Simulation summary

1. InGa5B2As8 (R3m): MS-PBEl (remark: doubtful: it includes the strain energy of another functional's geometry) formation energy -0.09 eV per atom
2. Ru2YP2 (#139), under +1.12% shear between [100] and [001]: PET-OMat-S (machine-learned potential) energy relative to the unstrained cell 0.549 meV/atom, shear stress 0.972 GPa
3. V4Rh4Ga2BiSb (I-4): r²SCAN+rVV10 formation energy -0.31 eV per atom
4. Co2ZnTi3 (#123): PET-OMat-S (machine-learned potential) (remark: without LO-TO splitting) highest zone-center phonon frequency 282 cm⁻¹
5. Fe2YGeSi (#107): HSE12s (remark: doubtful: the cell isn't fully relaxed) calculated band gap 0.00 eV
6. distrontium cuprate (#71): r²SCAN+D4 density of states within about 0.2 eV of the Fermi level 0.115 states/eV per atom
7. TaHf (#227): HSE06 volume 20.0 Å³ per atom
8. Ga3AlSbAs3 (#6): PBEsol formation energy -0.26 eV per atom
9. Tl3KCs2I6 (#8): r2SCAN mean distance from K to its 6 nearest neighbours 3.640 Å, mean distance from Cs to its 6 nearest neighbours 3.819 Å
10. MgZn2S3 (P63mc): HSE06 calculated band gap 3.60 eV
11. Ru2Al3 (I4/mmm), -2% uniaxial strain along [100]: PBEsol density of states within about 0.2 eV of the Fermi level 0.298 states/eV per atom, energy relative to the unstrained cell 4.748 meV/atom, uniaxial stress, positive in tension -5.616 GPa
12. CrPbF6 (#148), constrained to the CaCrF6 lattice: r2SCAN (remark: doubtful: the cell isn't fully relaxed; without LO-TO splitting) highest zone-center phonon frequency 588 cm⁻¹
13. ZrNbSi (Ima2): HSE06 (remark: doubtful: it includes the strain energy of another functional's geometry) formation energy -0.76 eV per atom
14. ZrS3 (P21/m), -3.6% biaxial strain in the (001) plane, other dimensions held: GFN1-xTB (tight binding) (remark: doubtful: it relaxed to a cell whose proportions differ from the given one's by over 8%) calculated band gap 0.62 eV [lab value: unstrained ZrS3 (ZrSe3 type, P21/m): optical gap 2.2 eV (optical absorption)]
15. AuCuBa2 (#194): WC density of states within about 0.4 eV of the Fermi level 0.767 states/eV per atom
16. cubic titanium trialuminide, -0.5% uniaxial strain parallel to [110]: r2SCAN (remark: without LO-TO splitting) highest zone-center phonon frequency 364 cm⁻¹